a-InGaZnO (In:Ga:Zn = 4:1:1), O atom (bonded to 3 In; 2.77 Å from the defect) at an O vacancy with one H 2.6 Å away (charge -1; as H on metal; the missing O was bonded to 3 In and 1 Zn; the metals nearest to the vacant site are Ga at 1.7 Å, In at 1.7 Å, In at 2.5 Å, In at 2.9 Å and Zn at 3.2 Å) / r²SCAN (remark: such values missed their lab check; a learned potential made the glass; metals trap two of the electrons, and in HSE06 such forms are almost never as stable as charge +1; the sign means little, as η is near 1) / quadrupole coupling C_Q of ¹⁷O: 3.19 MHz / field-gradient asymmetry η: 0.99